Calculated properties

With r2SCAN meta-GGA, we obtain for hexagonal TaSnS2 (space group P63/mmc) a bandwidth of hyperbolic dispersion of 0.63 eV, a C* (CIE L*C*h) of 9, a CIELAB lightness of 70, an a* of 7, a CIE 1976 colour parameter b* of 6 and a solar absorptivity of a planar surface of 49 %.
With r2SCAN meta-GGA, we obtain for tetragonal IrNaB (space group P4/nmm) a bandwidth of hyperbolic dispersion of 0.00 eV, a C* (CIE L*C*h) of 8, a CIELAB lightness of 55, an a* of 8, a CIE 1976 colour parameter b* of -3 and a plasma energy (minimum over polarisation directions) of 2.48 eV.
With r2SCAN+rVV10, we obtain for orthorhombic BiAcI (space group Cmcm) a bandwidth of hyperbolic dispersion of 1.13 eV, a C* (CIE L*C*h) of 6, a CIELAB lightness of 62, an a* of 6, a CIE 1976 colour parameter b* of 1 and a plasma energy (minimum over polarisation directions) of 0.28 eV.
With r2SCAN meta-GGA, we obtain for tetragonal ThAsSe (space group P4/nmm) a bandwidth of hyperbolic dispersion of 1.10 eV, a C* (CIE L*C*h) of 10, a CIELAB lightness of 58, an a* of 3, a CIE 1976 colour parameter b* of -9 and a plasma energy (minimum over polarisation directions) of 1.15 eV.
With r2SCAN meta-GGA, we obtain for hexagonal ordered Mg0.5Zn0.5 (space group P63/mmc) a bandwidth of hyperbolic dispersion of 0.00 eV, a C* (CIE L*C*h) of 1, a CIELAB lightness of 94, an a* of -1, a CIE 1976 colour parameter b* of 1 and a plasma energy (minimum over polarisation directions) of 6.06 eV.
Calculations on trigonal ZrMg6CaB4 (space group P3m1) with r2SCAN meta-GGA yield a bandwidth of hyperbolic dispersion of 0.00 eV, a C* (CIE L*C*h) of 2, a CIELAB lightness of 89, an a* of -1, a CIE 1976 colour parameter b* of 2 and a plasma energy (minimum over polarisation directions) of 1.43 eV.
Calculations on orthorhombic Cd2PtSr (space group Cmcm) with r2SCAN meta-GGA yield a bandwidth of hyperbolic dispersion of 0.00 eV, a C* (CIE L*C*h) of 9, a CIELAB lightness of 82, an a* of 1, a CIE 1976 colour parameter b* of 9 and a plasma energy (minimum over polarisation directions) of 3.29 eV.
Calculations on trigonal GaYI (space group P-3m1) with r2SCAN meta-GGA yield a bandwidth of hyperbolic dispersion of 0.00 eV, a C* (CIE L*C*h) of 11, a CIELAB lightness of 71, an a* of 2, a CIE 1976 colour parameter b* of 10 and a solar absorptivity of a planar surface of 62 %.
Calculations on rhombohedral IrPd3KTe5 (space group R3m) with r2SCAN+rVV10 yield a bandwidth of hyperbolic dispersion of 0.00 eV, a C* (CIE L*C*h) of 17, a CIELAB lightness of 80, an a* of 1, a CIE 1976 colour parameter b* of 17 and a plasma energy (minimum over polarisation directions) of 1.02 eV.
Calculations on orthorhombic Zn2Ca (space group Imma) with r2SCAN meta-GGA yield a bandwidth of hyperbolic dispersion of 0.00 eV, a C* (CIE L*C*h) of 3, a CIELAB lightness of 86, an a* of 0.00, a CIE 1976 colour parameter b* of 3 and a plasma energy (minimum over polarisation directions) of 4.20 eV.
Calculations on rhombohedral SnSb2Te (space group R3m) with r2SCAN meta-GGA yield a bandwidth of hyperbolic dispersion of 0.00 eV, a C* (CIE L*C*h) of 4, a CIELAB lightness of 80, an a* of 2, a CIE 1976 colour parameter b* of -4 and a solar absorptivity of a planar surface of 44 %.
With r2SCAN meta-GGA, we obtain for tetragonal Tl2Mg2Ba (space group I4/mmm) a bandwidth of hyperbolic dispersion of 0.00 eV, a C* (CIE L*C*h) of 10, a CIELAB lightness of 81, an a* of 0.00, a CIE 1976 colour parameter b* of 10 and a plasma energy (minimum over polarisation directions) of 4.27 eV.